First-principles data

monoclinic Ba₂BiTaO₆, uniaxially strained by +2% along [001] by HSE06+BSE => refractive index at 589 nm including excitonic effects 2.467
CuAu-ordered Ga₀.₅Al₀.₅N by HSE06+BSE => refractive index at 589 nm including excitonic effects 2.400
calcium aluminum tin oxide (CaAl₂SnO₆) in R3 by HSE06+BSE => refractive index at 589 nm including excitonic effects 2.029
GaNH2 in P3m1 by HSE06+BSE => refractive index at 589 nm including excitonic effects 2.028
AlB3N4 in P-43m, +3% uniaxial strain along [111], other dimensions held by HSE06+BSE => refractive index at 589 nm including excitonic effects 2.160
Ba₂YAsO₆ in Fm-3m, lattice fixed to that of Ba₂ScAsO₆ by G0W0+BSE => refractive index at 589 nm including excitonic effects 2.045
B3 BeSe, biaxial ε∥ = +0.8%, (110) plane by HSE06+BSE => refractive index at 589 nm including excitonic effects 2.636
Sr₂GeO₄ in I4/mmm by HSE06+BSE => refractive index at 589 nm including excitonic effects 2.005
ZnSiN₂ in I-42d, +1% equibiaxial strain in (001), other strain components zero by HSE06+BSE => refractive index at 589 nm including excitonic effects 2.335 [expt.: ZnSiN2 (Pna21): refractive index = 2.18 (film, at 676.4 nm, in the basal plane, TM guided mode, assumed to be n_y)]
zinc zirconium oxide (Zn₂ZrO₄) in Imma by HSE06+BSE => refractive index at 589 nm including excitonic effects 2.096
ordered Ga₀.₂Al₀.₈N in I-4 by HSE06+BSE => refractive index at 589 nm including excitonic effects 2.230
YAP (YAlO₃), -2.4% equibiaxial strain in (001), other strain components zero by HSE06+BSE => refractive index at 589 nm including excitonic effects 2.035 [expt.: unstrained YAlO3 (Pnma): refractive index = 1.96]
GaB₇N₈ in P3m1 by HSE06+BSE => refractive index at 589 nm including excitonic effects 2.174
ordered RbCl₀.₂₅Br₀.₇₅ in Pm-3m by HSE06+BSE => refractive index at 589 nm including excitonic effects 1.759
BN in F-43m by HSE06+BSE => refractive index at 589 nm including excitonic effects 2.239 [expt.: refractive index = 2.117 (zincblende, nominally at 540-590 nm)]
Hf₂N₂Se in Immm by HSE06+BSE => refractive index at 589 nm including excitonic effects 3.003
ordered CaS₀.₅Se₀.₅ in R-3m, +1.5% axial strain along [0001] at fixed cross-section by HSE06+BSE => refractive index at 589 nm including excitonic effects 2.485
hafnium platinum silicide (HfPtSi) in F-43m, P = 2.5 GPa by HSE06+BSE => refractive index at 589 nm including excitonic effects 4.476
cotunnite HfO₂ in Pnma, uniaxially strained by -2% along [010] by HSE06+BSE => refractive index at 589 nm including excitonic effects 2.347 [expt.: unstrained HfO2 (phase not stated): refractive index = 1.95 (infrared)]
Be3Zn3S5Se in P3m1, +2% biaxial strain in the (0001) plane by HSE06+BSE => refractive index at 589 nm including excitonic effects 2.509
lithium magnesium bromide (Li₂MgBr₄) in Cmmm, shear strain of +1.5% between the [100] and [001] directions by HSE06+BSE => refractive index at 589 nm including excitonic effects 2.027
GaAl3N4 in Pm by HSE06+BSE => refractive index at 589 nm including excitonic effects 2.203
CaAlPO in P63mc, on the lattice of CaAlAsO by HSE06+BSE => refractive index at 589 nm including excitonic effects 2.645
francium potassium bromide (FrK₃Br₄) in Cmmm by HSE06+BSE => refractive index at 589 nm including excitonic effects 1.804
SbN₉ in R-3, P = 8 GPa by G0W0+BSE => refractive index at 589 nm including excitonic effects 2.360
calcium magnesium sulfide (CaMg₂S₃) in Immm by HSE06+BSE => refractive index at 589 nm including excitonic effects 2.433
Y₂O₂Se in P-3m1 by HSE06+BSE => refractive index at 589 nm including excitonic effects 2.357
Ga2AlN3 in I-4m2, at 5 GPa by G0W0+BSE => refractive index at 589 nm including excitonic effects 2.253
Ca4Mg2SSe5 in C2/m by G0W0+BSE => refractive index at 589 nm including excitonic effects 2.350
ordered Sc₀.₂₅Ga₀.₂₅Al₀.₅N in Pm by HSE06+BSE => refractive index at 589 nm including excitonic effects 2.432
CaHfGeO₅ in C2/c, +3% equibiaxial strain in (001), other strain components zero by HSE06+BSE => refractive index at 589 nm including excitonic effects 1.976
calcium magnesium selenide (Ca₂MgSe₃) in P-3m1, lattice fixed to that of Ca₂MgS₃ by HSE06+BSE => refractive index at 589 nm including excitonic effects 2.650